Task: estimate the harmonic transition-state theory on optB88-vdW//rev-vdW-DF2 result for loss of one H atom from adsorbed RuO$_3$(OH) to the surface, forming RuO$_4$* and H*, on Al-terminated RuAl(100) (remark: the same calculation in rev-vdW-DF2 missed its lab check on barriers).
Answer: log10 of the forward rate constant in s⁻¹ (200 °C) 0.2, log10 of the forward rate constant in s⁻¹ (300 °C) 2.3 and log10 of the forward rate constant in s⁻¹ (400 °C) 3.8

Q: What does PBE0-D3(BJ)//ωB97X-D3(BJ) give for gaseous TiCp(NMe2)⁻ (quartet, anion of: (cyclopentadienyl)(dimethylamido)titanium) (remark: the doublet is spin-contaminated, so the true gap may differ much; a ground state's spin is unsure; more diffuse functions might bind the anion more)?
A: The electronic energy of the doublet relative to the quartet is 0.14 eV.

Q: What does B2GP-PLYP-D3(BJ)//ωB97X-D3(BJ) give for WCl$_2$⁺ formation from gas-phase WCl$_2$Br (e⁻ + WCl$_2$Br → WCl$_2$⁺ + Br + 2e⁻) (remark: not checked against measurements)?
A: The thermochemical threshold energy at 0 K is 11.83 eV.

Task: estimate the DFT (r2SCAN) result for an In atom (bonded to 4 O; to 5 O without the defect; 2.25 Å from the defect) at an O vacancy (charge +2; the missing O was bonded to 4 In; nearest metals In at 1.7 Å, In at 2.1 Å, In at 2.3 Å, In at 2.5 Å and Zn at 3.2 Å) in amorphous In-Ga-Zn oxide (In:Ga:Zn = 5:1:6) (remark: such values missed their lab check, which had only other elements; a learned potential made the glass; includes a lasting rearrangement of the glass).
Answer: quadrupole coupling C_Q of ¹¹⁵In 266 MHz and field-gradient asymmetry η 0.66

Task: estimate the hybrid DFT (HSE06) result for F at an interstitial site paired with H at an interstitial site (F$_\text{i}$–H$_\text{i}$) in quartz (SiO$_2$) (space group P3$_2$21, No. 154) (N↑ − N↓ equivalent to 1 μB at q = -1 and 0 μB at q = -2) (remark: one charge is never the lowest (negative U); the pair isn't bound at some charges).
Answer: mass-weighted displacement ΔQ between the charge states (-1/-2) 3.67 amu^½ Å and largest displacement of an atom between the charge states (-1/-2) 0.37 Å

Q: What does r2SCAN-D4//ωB97X-D3(BJ) give for TaCl$_4$⁺ formation from gas-phase TaCl$_4$I (e⁻ + TaCl$_4$I → TaCl$_4$⁺ + I + 2e⁻) (remark: not checked against measurements)?
A: The thermochemical threshold energy at 0 K is 9.29 eV.

Q: What does PBEsol (partly with r2SCAN force constants) + T-matrix and Boltzmann transport give for a substitutional S impurity at the O site (S$_\text{O}$) in c-In$_2$O$_3$ (neutral, defect concentration 1 × 10²⁰ cm⁻³) (remark: the same calculation in r2SCAN missed its lab check)?
A: The lattice thermal conductivity at 300 K (with only the defect's mass change) is 12.8 W/(m K) and the lattice thermal conductivity at 300 K (with only the defect's force-constant change) is 11.6 W/(m K).

Q: What does HSE06 on r2SCAN+rVV10 geometries give for the 180° domain wall on (11-20) in wurtzite AlP (the armchair inversion boundary, at +3% biaxial strain across the polar axis) (remark: not checked against measurements; small changes of the gap are unreliable)?
A: The calculated band gap (of a single domain, on the supercell's k-mesh) is 2.5 eV, the calculated band gap (with the walls, on the supercell's k-mesh) is 2.4 eV, the valence band edge relative to a single domain's is 0.08 eV and the conduction band edge relative to a single domain's is -0.01 eV.

Q: What does optB88-vdW//rev-vdW-DF2 give for MoCl$_5$* dissociation to MoCl$_4$* + Cl* over the hexagonal MoSi$_2$(10$\bar{1}$1) surface with Si termination (remark: this method puts whole depositions too far uphill; the surface itself rearranges)?
A: The reaction energy (each species adsorbed separately) is -0.59 eV.

Task: estimate the r2SCAN-D4//ωB97X-D3(BJ) result for gaseous NHEt (name: ethylaminyl radical) (remark: this method's mean absolute error is over its lab check's limit).
Answer: adiabatic electron affinity 0.41 eV

Task: estimate the DD-r2SCAN result for interstitial Fe in beta-Si3N4 (space group P63/m) (net spin 2 μB at charge -2 and 1 μB at charge -3) (remark: the same atoms are lower as another defect; may be a broken-symmetry spin state; such values missed their lab check).
Answer: emission width at 0 K (hole capture at charge -3) 0.49 eV

Q: What does HSE06 at r2SCAN's lattice give for a substitutional C impurity at the O site paired with a vacancy on the O sublattice (C$_\text{O}$–V$_\text{O}$) in alpha-Al$_2$O$_3$ (charge 0, C1 symmetry, local vibrational mode: the highest of 2) (remark: its lab check passed, but had no case like this)?
A: The harmonic wavenumber is 1061 cm-1.

Q: What does DD-r2SCAN give for a substitutional Co impurity at the Si site (Co$_\text{Si}$) in zinc-blende Si$_{0.5}$Ge$_{0.5}$ (ordered alloy, lowest-energy configuration for each charge state) (remark: not checked against measurements)?
A: The isotropic principal value of the elastic dipole (positive if it expands the crystal) (charge -2, Fermi level at the valence band top) is 0.4 eV.

Task: estimate the HSE06 on r2SCAN geometries result for an H atom (neighbours Ga at 1.65 Å (which has 3 O), Zn at 1.72 Å (3 O); nearest O at 2.75 and 2.85 Å) at an O vacancy holding one H (charge 0; as H on metal; the missing O was bonded to 1 Ga and 2 Zn; nearest metals Ga at 1.7 Å, Zn at 2.1 Å, In at 2.6 Å, Zn at 3.0 Å and Zn at 3.4 Å) in am-InGaZnO$_4$ (remark: not checked against measurements; a learned potential made the glass; this form is never the stable one in HSE06).
Answer: isotropic ¹H hyperfine coupling 26.1 MHz, principal ¹H hyperfine value (smallest in size) 22.4 MHz, principal ¹H hyperfine value (middle in size) 23.0 MHz and principal ¹H hyperfine value (largest in size) 32.9 MHz

Q: What does DFT (r2SCAN) give for an interstitial O2 molecule in amorphous In-Ga-Zn oxide (In:Ga:Zn = 1:1:4) (at a site beside a void where it rests at charge 0 as a triplet O2 molecule, with O bonded to no metal, and O bonded to Zn at 2.38 Å) (remark: a learned potential made the glass; not checked against measurements, and a related check on crystals missed; one site in one model)?
A: The effective correlation energy U is 0.35 eV.

Q: What does harmonic transition-state theory on optB88-vdW//rev-vdW-DF2 give for the reaction Ru(EtCp)(dmpd)* → Ru(cyclo[C(CHCH3)CHCHCHCH])(dmpd)* + H* on Ru(0001) precovered with 7.5 NH per nm² (1.59 nm² cell, dmpd: 2,4-dimethylpentadienyl) (remark: the same calculation in rev-vdW-DF2 missed its lab check on clean surfaces' barriers; any barrier to entering the layer is left out; may be too fast, as any rise to the separated fragments isn't counted)?
A: The log10 of the reaction probability per collision from the gas (300 °C, if the layer doesn't block it) is -3.8.

Q: What does B2GP-PLYP-D3(BJ)//ωB97X-D3(BJ) give for the gas-phase dissociative electron attachment e⁻ + RuHF3 → RuF3 + H⁻ (remark: not checked against measurements; a ground state's spin is unsure)?
A: The thermochemical threshold energy at 0 K is 1.72 eV.

Task: estimate the r2SCAN+rVV10 result for polar orthorhombic (Pca21) Hf$_{0.5}$Zr$_{0.5}$O$_2$ with Ca on 3.12% of the cation sites and compensating vacancies on 1.56% of the O sites ((001) film with ε$_{xx}$ = ε$_{yy}$ = +1% in the film plane, one Zr$_{16}$Hf$_{15}$CaO$_{63}$ SQS supercell, homogeneous reversal via space group Pbcm, O atoms traversing the cation planes).
Answer: volume per cation site (at the transition state) 33.20 Å³ and calculated band gap (at the transition state) 3.6 eV

Task: estimate the transition-state theory on ωB97M(2)//PBE0-D3(BJ) result for the gas-phase reaction MoCl4 + SiH4 → MoHCl3 + SiH3Cl (remark: not checked against measurements; oxidative addition wasn't searched).
Answer: log10 of the rate per molecule in s⁻¹ under 100 Pa of the co-reactant (200 °C) -7.5, log10 of the rate per molecule in s⁻¹ under 100 Pa of the co-reactant (300 °C) -5.6 and log10 of the rate per molecule in s⁻¹ under 100 Pa of the co-reactant (400 °C) -4.2

Task: estimate the hybrid DFT (HSE06) result for Ge at a substitutional site paired with H at an interstitial site (Ge$_\text{Si}$–H$_\text{i}$) in Si (charge 0, spin 1/2, about C3v symmetry, nucleus: Ge with 1 H at 1.71 Å and 3 Si at 2.36 Å, part of the defect and with the most spin) (remark: this charge is never the stable one; probably depends on the cell's size).
Answer: net spin on the atom (in its Voronoi cell) 0.163 electrons, net s spin on the atom (in its PAW sphere) 0.012 electrons, net p spin on the atom (in its PAW sphere) 0.101 electrons and net d spin on the atom (in its PAW sphere) -0.001 electrons

Q: What does RPBE//rev-vdW-DF2 give for atomic Al adsorbed on Al-terminated θ-CuAl2(001) precovered with 15.7 Al per nm² (supercell area of 1.46 nm²) (remark: the same calculation in rev-vdW-DF2 missed its lab check on clean surfaces; the surface itself rearranges)?
A: The formation energy (against Al(s)) is 0.16 eV and the change in adsorption energy from the clean surface (positive if weaker) is 0.12 eV.

Task: estimate the transition-state theory on ωB97M-V//r2SCAN+rVV10 result for H2O adsorbed on a full inhibitor layer of butylamine (bound by BuNH2 + OH* → C4H10N* + H2O; 4.2 per nm²) on amorphous HfO$_2$ with 6.7×10¹⁴ OH/cm² (1.19 nm² periodic slab, gas held at 10 Pa) (remark: r2SCAN+rVV10 missed its lab check on layers' densities and losses; one patch of a glass that a learned potential made).
Answer: log10 of the equilibrium fractional coverage by the intact molecule, ignoring reactions (250 °C) -5.6

Task: estimate the hybrid DFT (HSE06) result for TiNiAs (space group Pnma) (r2SCAN structure, axes b < a < c).
Answer: product ρλ of resistivity and mean free path (constant mean free path, along a) 17.9 ×10⁻¹⁶ Ω m², product ρλ of resistivity and mean free path (constant mean free path, along b) 28.1 ×10⁻¹⁶ Ω m², product ρλ of resistivity and mean free path (constant mean free path, along c) 24.9 ×10⁻¹⁶ Ω m² and product ρλ of resistivity and mean free path (constant mean free path, from the conductivity's mean over directions) 22.8 ×10⁻¹⁶ Ω m²

Task: estimate the rev-vdW-DF2 result for an ordered monolayer of the thiol C12H23F3S (R-SH → RS* + ½ H2, R = 12,12,12-trifluorododecyl) on clean Cu(111) single-crystal surface (3.64 molecules/nm², 1 per cell) (remark: not checked against measurements).
Answer: work function of the uncoated surface 5.07 eV

Q: What does ωB97M-V/SMD//B3LYP-D4 with 12 explicit outer waters give for the aqueous equilibrium [Mn(H2O)6]³⁺ + HO2⁻ ⇌ [Mn(HO2)(H2O)5]²⁺ + H2O (ligand, in any protonation state: peroxide) (remark: this method missed its lab check; the method's mean absolute error on like measurements is 1.8 log units; spin-contaminated)?
A: The log10 of the binding constant at 25 °C is 13.9 and the standard Gibbs energy of reaction at 25 °C is -79.3 kJ/mol.

Q: What does r2SCAN+rVV10 give for wurtzite ZnO with Be on 41.7% of the cation sites (stress-free, one quasi-random Zn28Be20O48 cell) (remark: not checked against measurements)?
A: The lattice constant a is 2.998 Å and the lattice constant c is 4.858 Å.

Task: estimate the optB88-vdW//rev-vdW-DF2 result for adsorbed Al(CH$_3$CH(CH$_2$)CH$_3$)(CH$_2$CHCH$_2$) on the mixed Al–Ir-terminated (110) facet of IrAl (remark: the same calculation in rev-vdW-DF2 missed its lab check).
Answer: formation energy (against Al(s), CH4(g) and H2(g)) 2.88 eV

Q: What does ωB97M-V//ωB97X-D3(BJ) give for the gas-phase dissociative ionization e⁻ + ZnMe2(thf) → ZnMe(thf)⁺ + CH3 + 2 e⁻ (thf: tetrahydrofuran) (remark: not checked against measurements)?
A: The thermochemical threshold energy at 0 K is 8.11 eV.

Task: estimate the B2GP-PLYP-D3(BJ)//ωB97X-D3(BJ) result for gaseous NiF(OH)⁺ (quartet, cation of: fluoro(hydroxo)nickel) (remark: the doublet is spin-contaminated, so the true gap may differ much).
Answer: electronic energy of the doublet relative to the quartet 0.00 eV

Q: What does rev-vdW-DF2 give for the formation of MoO$_2$* and H* from MoO(OH)* on the Mo/N-terminated β-Mo$_2$N(001) slab (remark: this method puts whole depositions too far uphill)?
A: The reaction energy (each species adsorbed separately) is -0.51 eV.

Q: What does harmonic transition-state theory on rev-vdW-DF2 give for the reaction H2* → 2 H* on Mo(110) precovered with 1.8 CH2CHCH2 per nm² (1.12 nm² cell) (remark: this method missed its lab check on clean surfaces' barriers)?
A: The log10 of the backward rate constant in s⁻¹ (300 °C, per site at unit coverages) is 3.9 and the log10 of the reaction probability per collision from the gas (300 °C, if the layer doesn't block it) is 0.0.

Task: estimate the LAK on r2SCAN geometries result for an O atom (neighbours In at 2.07 Å (which has 4 O), In at 2.11 Å (4 O), In at 2.29 Å (6 O); 3.65 Å from the defect) at an O vacancy (charge +1; the missing O was bonded to 1 In, 2 Ga and 1 Zn; nearest metals In at 2.0 Å, Ga at 2.0 Å, Zn at 2.5 Å, Ga at 2.5 Å and Ga at 3.5 Å) in non-crystalline In–Ga–Zn oxide with [In]:[Ga]:[Zn] = 3:2:1 (remark: a learned potential made the glass; this form is never the stable one in HSE06).
Answer: net s spin on the atom (in its PAW sphere) 0.003 electrons and net p spin on the atom (in its PAW sphere) 0.078 electrons